Calculated properties

ωB97X-D3(BJ) run on gas-phase insertion Pt(CH3)2(cod) + SiH2 → Pt(SiH2CH3)(CH3)(cod), cod: 1,5-cyclooctadiene finished: Pt-C distance (reacting bond in the first reactant) = 2.06 Å, Pt-C Mayer bond order (reacting bond in the first reactant) = 0.93, Hirshfeld charge on the Pt in the first reactant = 0.36 e
DFT-HSE06 run on InAl7N8 (space group Cm, no. 8), Cd atom occupying an In lattice site (Cd_{In}), ordered phase of the alloy (remark: a lower state may be missing; not checked against measurements) finished: emission width at 300 K (electron capture at charge 0) = 0.47 eV